First-principles data

MnPtNi₆ (P4/mmm) was studied in LAK, where its magnetic moment equals 1.1 μB/atom. Within r2SCAN, Nb₃Co₈Al (R3m) is found to have a magnetic moment of 1.0 μB/atom. CuFeVO4 (C2221) was studied in PBE+U, where its magnetic moment equals 0.0 μB/atom. Within PBEsol, VPtSSe₃ (P3m1) (sheared by +1.5% between the [11̄00] and [0001] axes) is found to have a magnetic moment of 0.2 μB/atom.